First-principles data

- SiVZr in P4/nmm, No. 129: PBEsol 300 K lattice-scattering resistivity in the basal plane 17.04 μΩ-cm, phonon-induced electrical resistivity in the c direction at 300 K 33.34 μΩ-cm, electron-phonon coupling parameter 0.270, electronic mean free path ℓ at 300 K 8.160 nm
- CaSr2Zn3 in P4/mmm, No. 123: r²SCAN 300 K lattice-scattering resistivity in the basal plane 24.14 μΩ-cm, phonon-induced electrical resistivity in the c direction at 300 K 32.09 μΩ-cm, electron-phonon coupling parameter 0.470, electronic mean free path ℓ at 300 K 5.722 nm
- C2SSiV4 in P-6m2, No. 187, cell parameters taken from Ti4SiC2S: PBEsol 300 K lattice-scattering resistivity in the basal plane 39.44 μΩ-cm, phonon-induced electrical resistivity in the c direction at 300 K 107.2 μΩ-cm, electron-phonon coupling parameter 0.678, electronic mean free path ℓ at 300 K 2.389 nm
- Si3C in P-4m2, +1.6% biaxial strain in the (001) plane, other dimensions held: PBEsol (remark: doubtful) 300 K lattice-scattering resistivity in the basal plane 45.73 μΩ-cm, phonon-induced electrical resistivity in the c direction at 300 K 82.53 μΩ-cm, electron-phonon coupling parameter 0.149, electronic mean free path ℓ at 300 K 14.84 nm